L12 PtNi3 by DFT-LDA → near-Fermi-level density of states (DOS, window half-width ≈ 0.4 eV) 1.668 states/eV per atom, spin polarisation near the Fermi level -40.94 %, largest local magnetic moment (spin contribution) 0.607 Bohr magnetons
Ti3WSi8 [C222], neutral point defect V(Ti) (site 1 of 2), 24 atoms/cell by LDA (VWN) → near-Fermi-level density of states (DOS, window half-width ≈ 0.4 eV) 0.334 states/eV per atom
Mg2TiSn [P4/mmm], In substituting for Mg, 1 in 16 by HSE06 hybrid DFT → near-Fermi-level density of states (DOS, window half-width ≈ 0.4 eV) 0.434 states/eV per atom
HfRhAs [Pnma], point defect Si(As), substitution level 1/8 by r2SCAN+SOC → near-Fermi-level density of states (DOS, window half-width ≈ 0.4 eV) 0.325 states/eV per atom
1T'-TaTe2 [C2/m], Se substituting for Te (site 3 of 3), 1 in 18 by HSE06+D3(BJ) → near-Fermi-level density of states (DOS, window half-width ≈ 0.4 eV) 0.268 states/eV per atom
Ni2Cu5Al [Pbam], neutral point defect Al(Ni), 32 atoms/cell by DFT (PBEsol) → near-Fermi-level density of states (DOS, window half-width ≈ 0.4 eV) 0.375 states/eV per atom
D022 NbAl3, point defect In(Al) (site 2 of 2), 2.08% In substitution by HISS → near-Fermi-level density of states (DOS, window half-width ≈ 0.4 eV) 0.115 states/eV per atom
BaV2P2 [I4/mmm], point defect S(P), substitution level 1/10 by r2SCAN meta-GGA → near-Fermi-level density of states (DOS, window half-width ≈ 0.4 eV) 0.620 states/eV per atom
ordered Sr0.5Ca0.5Pt4B [P-31m], neutral point defect V(Pt) (6-fold site), 36 atoms/cell by DFT (PBEsol) → near-Fermi-level density of states (DOS, window half-width ≈ 0.4 eV) 0.484 states/eV per atom
AuAg2Sn [I-4m2], point defect Pd(Au), substitution level 1/8 by r2SCAN meta-GGA → near-Fermi-level density of states (DOS, window half-width ≈ 0.4 eV) 0.227 states/eV per atom
VGa3 [I4/mmm] by r2SCAN meta-GGA → near-Fermi-level density of states (DOS, window half-width ≈ 0.4 eV) 0.237 states/eV per atom
SrPtZn [P6_3/mmc], point defect In(Zn), substitution level 1/8 by vdW-DF2 (remark: doubtful) → near-Fermi-level density of states (DOS, window half-width ≈ 0.4 eV) 0.370 states/eV per atom
TiMo6Co [C2/m], neutral point defect V(Mo) (next to 3 Co, 10 Mo and 1 Ti), 24 atoms/cell by r2SCAN+rVV10 (remark: doubtful: the average over energy may be far from the value at the Fermi level itself, and can even change the other way) → near-Fermi-level density of states (DOS, window half-width ≈ 0.4 eV) 0.764 states/eV per atom
TaCoAl2 [P4/mmm] by r2SCAN+SOC → near-Fermi-level density of states (DOS, window half-width ≈ 0.4 eV) 0.427 states/eV per atom
Lu2Sc4Al2N [I4/mmm] by r2SCAN meta-GGA → near-Fermi-level density of states (DOS, window half-width ≈ 0.4 eV) 0.816 states/eV per atom, polycrystalline shear modulus in the Voigt-Reuss-Hill approximation 53.97 GPa, modulus of elasticity (Hill average) 132.1 GPa, Sc6Al2N–Lu6Al2N mixing energy (Fm-3m endmembers as reference) 5.151 meV/atom, VRH Poisson's ratio 0.224, longitudinal wave velocity of the polycrystalline aggregate 5.283 km/s
D019 WIr3 [P63/mmc], Al substituting for W, 1 in 6 by vdW-DF → near-Fermi-level density of states (DOS, window half-width ≈ 0.4 eV) 0.476 states/eV per atom
ordered PtSe1.5Te0.5 [P2/m] by r2SCAN meta-GGA → near-Fermi-level density of states (DOS, window half-width ≈ 0.4 eV) 0.260 states/eV per atom
Y7Sc7Te2Se12 [R3], far configuration by r2SCAN meta-GGA → near-Fermi-level density of states (DOS, window half-width ≈ 0.4 eV) 0.568 states/eV per atom
Sr2Pt4AlSi3 [P-4m2], neutral Pt vacancy (site 1 of 3), 30-atom cell by r2SCAN meta-GGA → near-Fermi-level density of states (DOS, window half-width ≈ 0.4 eV) 0.474 states/eV per atom
Ca3Cu8Ga3 [P-1], neutral point defect V(Ca) (4-fold site), 28 atoms/cell by DFT (PBEsol) → near-Fermi-level density of states (DOS, window half-width ≈ 0.4 eV) 0.426 states/eV per atom
Cu3In7 [Im-3m], neutral point defect In(Cu), 40 atoms/cell by r2SCAN meta-GGA → near-Fermi-level density of states (DOS, window half-width ≈ 0.4 eV) 0.380 states/eV per atom
Pd2Cd3In3 [Amm2] by DFT (PBEsol) (remark: doubtful: it relaxed to a cell whose proportions differ from the given one's by over 8%) → near-Fermi-level density of states (DOS, window half-width ≈ 0.4 eV) 0.302 states/eV per atom, PdIn3–PdCd3 mixing energy (Cmcm endmembers as reference) -10.51 meV/atom
Ti3CAsN [P-3m1], point defect P(N), substitution level 1/8 by r2SCAN meta-GGA → near-Fermi-level density of states (DOS, window half-width ≈ 0.4 eV) 0.369 states/eV per atom
Nb6RuAu [Pm-3], point defect Li(Au), substitution level 1/4 by r2SCAN meta-GGA → near-Fermi-level density of states (DOS, window half-width ≈ 0.4 eV) 0.750 states/eV per atom
CaPdGe2 [Cmcm] by SOGGA → near-Fermi-level density of states (DOS, window half-width ≈ 0.4 eV) 0.337 states/eV per atom
ZrFe12 [Immm], neutral point defect N(i), 26 atoms/cell by DFT (PBEsol) (remark: doubtful: it relaxed to a cell whose proportions differ from the given one's by over 8%) → near-Fermi-level density of states (DOS, window half-width ≈ 0.4 eV) 1.261 states/eV per atom, spin polarisation near the Fermi level 8.24 %, total magnetic moment per cell 43.65 Bohr magnetons, largest local magnetic moment (spin contribution) 2.247 Bohr magnetons
La4Sn3 [I-43d], Al substituting for Sn, 1 in 12 by DFT (PBEsol) → near-Fermi-level density of states (DOS, window half-width ≈ 0.4 eV) 0.788 states/eV per atom
Mg6CrS8 [Fm-3m] by DFT (PBEsol) → near-Fermi-level density of states (DOS, window half-width ≈ 0.4 eV) 0.462 states/eV per atom, spin polarisation near the Fermi level 53.92 %, largest local magnetic moment (spin contribution) 2.294 Bohr magnetons
Ru5Sn7 [I4mm] by vdW-DF3-opt1 (remark: doubtful: the average over energy may be far from the value at the Fermi level itself, and can even change the other way) → near-Fermi-level density of states (DOS, window half-width ≈ 0.4 eV) 0.718 states/eV per atom
LiNiH3 [Pm-3m], neutral point defect B(i), 40 atoms/cell by WC → near-Fermi-level density of states (DOS, window half-width ≈ 0.4 eV) 0.144 states/eV per atom
Zr2AuGe2 [P4/mbm], point defect Sc(Zr), substitution level 1/12 by OFR2 → near-Fermi-level density of states (DOS, window half-width ≈ 0.4 eV) 0.401 states/eV per atom
Zr2CuSi4 [Cmcm], point defect Hf(Zr) (10-fold site), 25% Hf substitution by DFT-LDA → near-Fermi-level density of states (DOS, window half-width ≈ 0.4 eV) 0.277 states/eV per atom